{"compound": "scandium niobate (ScNbO4)", "space_group": "I41md", "method": "HSE06", "net spin moment [μ_B/atom]": 0.00}
{"compound": "Li4AgAuSb2", "space_group": "P-4m2", "method": "r2SCAN", "net spin moment [μ_B/atom]": 0.00}
{"compound": "Na2TaNbO4", "space_group": "P-6m2", "method": "r2SCAN", "net spin moment [μ_B/atom]": 0.00}
{"compound": "CsWReSiN6", "space_group": "I41/a", "method": "r2SCAN", "net spin moment [μ_B/atom]": 0.00}